Simulation summary

compound & space group & theory & mean nearest-neighbour (NN) distance of iron for a coordination number of 9 [Å] \\
\hline
FeOs3In12 & Amm2 & r2SCAN meta-GGA & 2.721 \\